Formula & Space group & System & Functional & Remark & Highest Γ-point phonon frequency [cm^-1] \\
\hline
Pt2PdZrSc2 & C2/c & (001) plane strained biaxially by -1% & PBEsol & without LO-TO splitting & 241 \\
NbLa2LiO6 & P2_1/c & - & r2SCAN+D3(BJ) & without LO-TO splitting & 725 \\
ScCeSi & I4/mmm & (001) plane strained biaxially by -1% & PBEsol & without LO-TO splitting & 280 \\
In4BP5 & I-4m2 & - & PET-MAD-S 1.6 (machine-learned potential) & without LO-TO splitting & 574 \\
In2AuTi & P4/mmm & - & PET-OMat-S (machine-learned potential) & without LO-TO splitting & 211 \\
BaGaPO & P3m1 & - & r2SCAN & without LO-TO splitting & 568 \\
Fe2Pb2OS2F2 & I4/mmm & -3% biaxial strain parallel to (001), zero out-of-plane strain & r2SCAN & doubtful: the run may have ended in a false, metastable or unconverged electronic or spin state; without LO-TO splitting & 636 \\
ordered Rb0.5K0.5LiSe & P4mm & - & MACE-MPA-0 (machine-learned potential) & without LO-TO splitting & 358 \\